## tetragonal ScMgIrPt [#99]
r2SCAN results
free-carrier plasma energy without interband screening: 3.45 eV
lowest bare plasma energy over all polarisations: 3.16 eV
position of the lowest plasmon resonance: 12.36 eV
−ε1/ε2 at 633 nm: 0.73
opaque-surface solar absorptance α_sol: 33 %
visible transmittance T_vis at a film thickness of 10 nm: 31 %

## tetragonal RhPtAg [#129]
r2SCAN results
free-carrier plasma energy without interband screening: 5.95 eV
lowest bare plasma energy over all polarisations: 4.66 eV
position of the lowest plasmon resonance: 22.38 eV
−ε1/ε2 at 633 nm: 0.80
opaque-surface solar absorptance α_sol: 24 %
visible transmittance T_vis at a film thickness of 10 nm: 16 %

## orthorhombic Rh2CuSn2 [#51]
r2SCAN results
free-carrier plasma energy without interband screening: 4.64 eV
lowest bare plasma energy over all polarisations: 3.51 eV
position of the lowest plasmon resonance: 13.90 eV
opaque-surface solar absorptance α_sol: 45 %
visible transmittance T_vis at a film thickness of 10 nm: 36 %
hyperbolic bandwidth: 0.00 eV

## Ca2Au3In [Fmmm]
r2SCAN results
free-carrier plasma energy without interband screening: 5.04 eV
lowest bare plasma energy over all polarisations: 4.93 eV
position of the lowest plasmon resonance: 11.01 eV
−ε1/ε2 at 633 nm: 1.0
opaque-surface solar absorptance α_sol: 32 %
visible transmittance T_vis at a film thickness of 10 nm: 44 %

## hexagonal BiNb3Te3 [#176]
r2SCAN+rVV10 results
free-carrier plasma energy without interband screening: 1.16 eV
lowest bare plasma energy over all polarisations: 0.89 eV
position of the lowest plasmon resonance: 18.29 eV
opaque-surface solar absorptance α_sol: 57 %
visible transmittance T_vis at a film thickness of 10 nm: 31 %
hyperbolic bandwidth: 0.00 eV

## ZrNiPd [C2/m]
r2SCAN results
free-carrier plasma energy without interband screening: 3.57 eV
lowest bare plasma energy over all polarisations: 2.92 eV
position of the lowest plasmon resonance: 11.22 eV
opaque-surface solar absorptance α_sol: 49 %
visible transmittance T_vis at a film thickness of 10 nm: 30 %
hyperbolic bandwidth: 0.00 eV

## tetragonal Ba2MgIn4Al3 [#115]
r2SCAN results
free-carrier plasma energy without interband screening: 3.60 eV
lowest bare plasma energy over all polarisations: 1.84 eV
position of the lowest plasmon resonance: 11.04 eV
opaque-surface solar absorptance α_sol: 41 %
visible transmittance T_vis at a film thickness of 10 nm: 17 %
hyperbolic bandwidth: 0.00 eV

## orthorhombic TaGa3 [#44]
r2SCAN results
free-carrier plasma energy without interband screening: 6.54 eV
lowest bare plasma energy over all polarisations: 5.80 eV
position of the lowest plasmon resonance: 15.30 eV
opaque-surface solar absorptance α_sol: 40 %
visible transmittance T_vis at a film thickness of 10 nm: 18 %
hyperbolic bandwidth: 0.00 eV

## cubic CaLaCuSn [#216]
r2SCAN results
free-carrier plasma energy without interband screening: 2.80 eV
position of the lowest plasmon resonance: 11.62 eV
opaque-surface solar absorptance α_sol: 47 %
visible transmittance T_vis at a film thickness of 10 nm: 21 %
mean imaginary part of the interband dielectric function from 800 to 2500 nm: 21

## δ-Ga
r2SCAN results
free-carrier plasma energy without interband screening: 6.76 eV
lowest bare plasma energy over all polarisations: 6.69 eV
position of the lowest plasmon resonance: 13.79 eV
−ε1/ε2 at 633 nm: 1.8
opaque-surface solar absorptance α_sol: 12 %
visible transmittance T_vis at a film thickness of 10 nm: 8 %

## orthorhombic Pd6B [#70]
r2SCAN results
free-carrier plasma energy without interband screening: 5.32 eV
lowest bare plasma energy over all polarisations: 5.25 eV
−ε1/ε2 at 633 nm: 0.48
opaque-surface solar absorptance α_sol: 34 %
visible transmittance T_vis at a film thickness of 10 nm: 26 %
mean imaginary part of the interband dielectric function from 800 to 2500 nm: 35

## tetragonal BaGaAl [#129]
r2SCAN results
free-carrier plasma energy without interband screening: 2.64 eV
lowest bare plasma energy over all polarisations: 0.98 eV
position of the lowest plasmon resonance: 10.86 eV
opaque-surface solar absorptance α_sol: 46 %
visible transmittance T_vis at a film thickness of 10 nm: 19 %
hyperbolic bandwidth: 0.13 eV

## monoclinic Sr2PtSn3 [#8]
r2SCAN results
free-carrier plasma energy without interband screening: 2.59 eV
lowest bare plasma energy over all polarisations: 2.04 eV
position of the lowest plasmon resonance: 11.97 eV
opaque-surface solar absorptance α_sol: 46 %
visible transmittance T_vis at a film thickness of 10 nm: 21 %
hyperbolic bandwidth: 0.00 eV

## ZrTaZn6 [P4/mmm]
r2SCAN results
free-carrier plasma energy without interband screening: 4.41 eV
lowest bare plasma energy over all polarisations: 4.22 eV
position of the lowest plasmon resonance: 15.00 eV
opaque-surface solar absorptance α_sol: 48 %
visible transmittance T_vis at a film thickness of 10 nm: 36 %
hyperbolic bandwidth: 0.00 eV

## Ca2ScRh5Si2 [P4/mbm]
r2SCAN results
free-carrier plasma energy without interband screening: 3.60 eV
lowest bare plasma energy over all polarisations: 2.83 eV
position of the lowest plasmon resonance: 12.46 eV
−ε1/ε2 at 633 nm: 0.15
opaque-surface solar absorptance α_sol: 44 %
visible transmittance T_vis at a film thickness of 10 nm: 35 %

## orthorhombic Mo2N [#59]
r2SCAN results
free-carrier plasma energy without interband screening: 4.35 eV
lowest bare plasma energy over all polarisations: 2.96 eV
position of the lowest plasmon resonance: 12.27 eV
opaque-surface solar absorptance α_sol: 43 %
visible transmittance T_vis at a film thickness of 10 nm: 15 %
hyperbolic bandwidth: 0.19 eV

## Ba2AuZn5 [Cmcm]
r2SCAN results
free-carrier plasma energy without interband screening: 2.97 eV
lowest bare plasma energy over all polarisations: 2.26 eV
position of the lowest plasmon resonance: 9.68 eV
−ε1/ε2 at 633 nm: 0.91
opaque-surface solar absorptance α_sol: 32 %
visible transmittance T_vis at a film thickness of 10 nm: 32 %

## tetragonal ZrPd4Zn2Ga [#123]
r2SCAN results
free-carrier plasma energy without interband screening: 5.30 eV
lowest bare plasma energy over all polarisations: 4.18 eV
position of the lowest plasmon resonance: 12.87 eV
opaque-surface solar absorptance α_sol: 43 %
visible transmittance T_vis at a film thickness of 10 nm: 30 %
hyperbolic bandwidth: 0.00 eV

## orthorhombic TiAu6Al2 [#69]
r2SCAN results
free-carrier plasma energy without interband screening: 4.29 eV
lowest bare plasma energy over all polarisations: 3.34 eV
opaque-surface solar absorptance α_sol: 44 %
visible transmittance T_vis at a film thickness of 10 nm: 18 %
hyperbolic bandwidth: 0.00 eV
mean imaginary part of the interband dielectric function from 800 to 2500 nm: 26

## tetragonal Sc3TiAl4 [#123]
r2SCAN results
free-carrier plasma energy without interband screening: 2.93 eV
lowest bare plasma energy over all polarisations: 2.77 eV
position of the lowest plasmon resonance: 14.98 eV
opaque-surface solar absorptance α_sol: 44 %
visible transmittance T_vis at a film thickness of 10 nm: 18 %
hyperbolic bandwidth: 0.00 eV

## trigonal Sc7Mg2 [#162]
r2SCAN results
free-carrier plasma energy without interband screening: 1.86 eV
lowest bare plasma energy over all polarisations: 1.57 eV
position of the lowest plasmon resonance: 12.41 eV
−ε1/ε2 at 633 nm: 0.31
opaque-surface solar absorptance α_sol: 40 %
visible transmittance T_vis at a film thickness of 10 nm: 31 %

## Y2Pd9Zn [P4/mmm]
r2SCAN results
free-carrier plasma energy without interband screening: 3.48 eV
lowest bare plasma energy over all polarisations: 2.58 eV
position of the lowest plasmon resonance: 9.51 eV
opaque-surface solar absorptance α_sol: 45 %
visible transmittance T_vis at a film thickness of 10 nm: 20 %
hyperbolic bandwidth: 0.00 eV

## MgAlSi [P4/nmm]
r2SCAN results
free-carrier plasma energy without interband screening: 7.02 eV
lowest bare plasma energy over all polarisations: 4.57 eV
position of the lowest plasmon resonance: 15.32 eV
−ε1/ε2 at 633 nm: 0.11
opaque-surface solar absorptance α_sol: 34 %
visible transmittance T_vis at a film thickness of 10 nm: 35 %

## hexagonal Sc3Ru3AsP2 [#189]
r2SCAN results
free-carrier plasma energy without interband screening: 4.02 eV
lowest bare plasma energy over all polarisations: 1.68 eV
position of the lowest plasmon resonance: 20.74 eV
opaque-surface solar absorptance α_sol: 48 %
visible transmittance T_vis at a film thickness of 10 nm: 25 %
hyperbolic bandwidth: 0.61 eV

## tetragonal HfFePt2 [#139]
r2SCAN results
free-carrier plasma energy without interband screening: 5.04 eV
lowest bare plasma energy over all polarisations: 4.48 eV
position of the lowest plasmon resonance: 14.25 eV
opaque-surface solar absorptance α_sol: 46 %
visible transmittance T_vis at a film thickness of 10 nm: 19 %
hyperbolic bandwidth: 0.00 eV

## monoclinic CaNiZn [#12]
r2SCAN results
free-carrier plasma energy without interband screening: 4.58 eV
lowest bare plasma energy over all polarisations: 3.06 eV
position of the lowest plasmon resonance: 11.26 eV
−ε1/ε2 at 633 nm: 0.46
opaque-surface solar absorptance α_sol: 38 %
visible transmittance T_vis at a film thickness of 10 nm: 37 %

## rhombohedral Hf2BBi [#166]
r2SCAN results
free-carrier plasma energy without interband screening: 4.98 eV
lowest bare plasma energy over all polarisations: 3.35 eV
position of the lowest plasmon resonance: 17.88 eV
−ε1/ε2 at 633 nm: 0.12
opaque-surface solar absorptance α_sol: 43 %
visible transmittance T_vis at a film thickness of 10 nm: 25 %

## tetragonal LaAg4Zn2 [#139]
r2SCAN results
free-carrier plasma energy without interband screening: 4.95 eV
lowest bare plasma energy over all polarisations: 4.76 eV
position of the lowest plasmon resonance: 10.14 eV
−ε1/ε2 at 633 nm: 0.40
opaque-surface solar absorptance α_sol: 34 %
visible transmittance T_vis at a film thickness of 10 nm: 26 %

## V6Mo5Ru [Immm]
r2SCAN results
free-carrier plasma energy without interband screening: 6.64 eV
lowest bare plasma energy over all polarisations: 6.49 eV
position of the lowest plasmon resonance: 11.15 eV
−ε1/ε2 at 633 nm: 0.04
opaque-surface solar absorptance α_sol: 34 %
visible transmittance T_vis at a film thickness of 10 nm: 15 %

## orthorhombic VW2Si6 [#21]
r2SCAN results
free-carrier plasma energy without interband screening: 2.80 eV
lowest bare plasma energy over all polarisations: 1.92 eV
position of the lowest plasmon resonance: 0.91 eV
above-plasmon transparency window width: 0.00 eV
opaque-surface solar absorptance α_sol: 51 %
visible transmittance T_vis at a film thickness of 10 nm: 17 %

## Fe2MnGa [I4/mmm]
r2SCAN results
free-carrier plasma energy without interband screening: 6.11 eV
lowest bare plasma energy over all polarisations: 6.02 eV
position of the lowest plasmon resonance: 17.33 eV
−ε1/ε2 at 633 nm: 0.44
opaque-surface solar absorptance α_sol: 36 %
visible transmittance T_vis at a film thickness of 10 nm: 31 %

## tetragonal Ag6Al [#139]
r2SCAN results
free-carrier plasma energy without interband screening: 7.37 eV
lowest bare plasma energy over all polarisations: 7.19 eV
−ε1/ε2 at 633 nm: 1.5
opaque-surface solar absorptance α_sol: 18 %
visible transmittance T_vis at a film thickness of 10 nm: 34 %
hyperbolic bandwidth: 0.00 eV